PBEsol predicts that HgMg$_5$Se$_4$Te$_2$ (P3m1) has a bulk elastic modulus of 43 GPa.
r²SCAN gives ordered Rb$_{0.75}$K$_{0.25}$I (Cmmm) a reciprocal of the direction-averaged inverse hole effective mass of 1.186 m0.
r²SCAN gives tungsten oxide (WO$_3$) (P2$_1$/c) (+3.6% shear strain between [001] and [010]) a strain energy E$_s$ of 2.791 meV atom⁻¹ and a tangential stress of 1.798 GPa.
r²SCAN gives Sn$_6$S$_2$SeTe$_3$ (C2/m) a Sn-site bond length averaged over the 6 nearest neighbours of 3.064 angstrom.